First-principles data

CH3CC on Al/Ni-terminated NiAl(110) with 5.3 preadsorbed Al(CH3) per nm², 0.94 nm² surface supercell
functional: r2SCAN+rVV10//rev-vdW-DF2
remark: the same calculation in rev-vdW-DF2 missed its lab check on clean surfaces
E_form using CH4 gas and H2 gas as references: 3.97 eV
ΔΔE_ads vs. clean surface (positive = weaker binding): 0.17 eV